According to GGA-PBEsol, Re_5/θ-TaN(0001)-Ta (clean surface, Ta-terminated) (most stable configuration found, no reaction with the surface) (remark: the same calculation in r2SCAN+rVV10 missed its lab check; a larger cell may hold a lower, longer shape) has a cluster binding energy per atom vs. separated adatoms on the surface (positive = bound) of 0.25 eV, a reaction energy for cluster(N) → cluster(N−1) + isolated adatom, all adsorbed of 0.26 eV, an E_form per atom (vs. bulk metal) of 0.92 eV, an E_bind per atom, free-atom reference (positive = stable) of 7.87 eV and an energy required to break up into separate 3- and 2-atom clusters on the surface of 1.05 eV.

At the rev-vdW-DF2 level, a supported 3-atom Co cluster on hydroxylated m-HfO₂(1̄11) bearing 2.3 terminal and 2.3 bridging OH groups per square nanometre (most stable configuration found, no reaction with the surface) (remark: the same calculation in r2SCAN+rVV10 missed its lab check; rests on an intact structure that is metastable against reacting with the surface) shows a cluster binding energy per atom vs. separated adatoms on the surface (positive = bound) of 0.63 eV, a reaction energy for cluster(N) → cluster(N−1) + isolated adatom, all adsorbed of 1.34 eV, an E_form per atom (vs. bulk metal) of 2.13 eV and an E_bind per atom, free-atom reference (positive = stable) of 3.04 eV.

According to r²SCAN+rVV10, Re_5 cluster on the clean TiC(100) surface (most stable configuration found, no reaction with the surface) (remark: this method missed its lab check) has a cluster binding energy per atom vs. separated adatoms on the surface (positive = bound) of 1.36 eV, a reaction energy for cluster(N) → cluster(N−1) + isolated adatom, all adsorbed of 0.99 eV, an E_form per atom (vs. bulk metal) of 1.96 eV, an E_bind per atom, free-atom reference (positive = stable) of 6.00 eV and an energy required to break up into separate 3- and 2-atom clusters on the surface of 3.95 eV.

According to r²SCAN+rVV10, the Mo_n cluster (n = 4) adsorbed on a 1T-phase SnS₂ monolayer (most stable configuration found, no reaction with the surface) (remark: this method missed its lab check; rests on an intact structure that is metastable against reacting with the surface) has a cluster binding energy per atom vs. separated adatoms on the surface (positive = bound) of -0.42 eV.

At the r²SCAN+rVV10 level, a 5-atom Mn cluster on bare C54-TiSi2(001) (lowest form found, unreacted with the surface) (remark: this method missed its lab check; rests on an intact structure that is metastable against reacting with the surface; the thin slab distorts; the surface is metastable, as it has a lower form) shows a cluster binding energy per atom vs. separated adatoms on the surface (positive = bound) of 0.52 eV, a reaction energy for cluster(N) → cluster(N−1) + isolated adatom, all adsorbed of 0.66 eV, an E_bind per atom, free-atom reference (positive = stable) of 3.01 eV and an energy required to break up into separate 3- and 2-atom clusters on the surface of 0.39 eV.

According to rev-vdW-DF2, 2-atom Sn nanocluster on adsorbate-free beta-Si₃N₄(0001) (most stable configuration found, no reaction with the surface) (remark: the same calculation in r2SCAN+rVV10 missed its lab check; the surface is metastable, as it has a lower form) has a cluster binding energy per atom vs. separated adatoms on the surface (positive = bound) of 0.15 eV and a reaction energy for cluster(N) → cluster(N−1) + isolated adatom, all adsorbed of 0.30 eV.

At the rev-vdW-DF2 level, Ru_3 on single-layer MoTe₂ (most stable configuration found, no reaction with the surface) (remark: the same calculation in r2SCAN+rVV10 missed its lab check; an atom lies within the surface; includes the cost of raising sunken adatoms to the surface; rests on an intact structure that is metastable against reacting with the surface) shows a cluster binding energy per atom vs. separated adatoms on the surface (positive = bound) of -0.70 eV and a reaction energy for cluster(N) → cluster(N−1) + isolated adatom, all adsorbed of 0.42 eV.

At the r²SCAN+rVV10 level, Fe_6 on single-layer WS₂ (most stable configuration found, no reaction with the surface) (remark: this method missed its lab check) shows a cluster binding energy per atom vs. separated adatoms on the surface (positive = bound) of 1.19 eV, a reaction energy for cluster(N) → cluster(N−1) + isolated adatom, all adsorbed of 2.02 eV, an E_form per atom (vs. bulk metal) of 2.05 eV and an E_bind per atom, free-atom reference (positive = stable) of 2.83 eV.

At the GGA-PBEsol level, Mg_4/(2×2)-O/Ru(0001) (θ_O = 0.25 ML, O at hcp sites) (most stable configuration found, no reaction with the surface) (remark: the same calculation in r2SCAN+rVV10 missed its lab check; a larger cell may hold a lower, longer shape; rests on an intact structure that is metastable against reacting with the surface) shows a cluster binding energy per atom vs. separated adatoms on the surface (positive = bound) of -0.05 eV, a reaction energy for cluster(N) → cluster(N−1) + isolated adatom, all adsorbed of -0.10 eV, an E_form per atom (vs. bulk metal) of -0.59 eV, an E_bind per atom, free-atom reference (positive = stable) of 2.31 eV and an energy required to break up into separate 2- and 2-atom clusters on the surface of -0.30 eV.

According to GGA-PBEsol, 2-atom Zn nucleus on a Ta(110) substrate (most stable configuration found, no reaction with the surface) (remark: the same calculation in r2SCAN+rVV10 missed its lab check) has a cluster binding energy per atom vs. separated adatoms on the surface (positive = bound) of 0.05 eV, a reaction energy for cluster(N) → cluster(N−1) + isolated adatom, all adsorbed of 0.10 eV, an E_form per atom (vs. bulk metal) of -0.26 eV and an E_bind per atom, free-atom reference (positive = stable) of 1.85 eV.

At the HSE06+D3(BJ)//r²SCAN+rVV10 level, a 2-atom Mn cluster on 4H-SiC(0001), with one H on each top Si atom (lowest form found, including any reaction with the surface) (remark: the same calculation in r2SCAN+rVV10 missed its lab check; it reacts with the surface, and a lower structure may well be missing) shows a cluster binding energy per atom vs. separated adatoms on the surface (positive = bound) of -0.45 eV and an E_bind per atom, free-atom reference (positive = stable) of 0.36 eV.

At the r²SCAN+rVV10 level, Sn_4 on Mo(110)-(2×1)-O (0.5 ML, threefold hollow sites) (most stable configuration found, no reaction with the surface) (remark: this method missed its lab check; a larger cell may hold a lower, longer shape) shows a cluster binding energy per atom vs. separated adatoms on the surface (positive = bound) of -0.09 eV, a reaction energy for cluster(N) → cluster(N−1) + isolated adatom, all adsorbed of -0.27 eV, an E_bind per atom, free-atom reference (positive = stable) of 3.49 eV and an energy required to break up into separate 2- and 2-atom clusters on the surface of -0.36 eV.